Computed values

Task: estimate the HSE06 result for CdZrCu4 (F-43m) (remark: without LO-TO splitting).
Answer: highest-frequency Γ mode without LO–TO splitting 298 cm^-1

Task: estimate the rev-vdW-DF2+U+SOC result for GdPd2In (Immm).
Answer: DOS near EF (about ±0.4 eV) 0.569 states/eV per atom, maximum atom-resolved spin moment 6.884 Bohr magnetons and largest magnitude of the atomic orbital moment μL 0.003 Bohr magnetons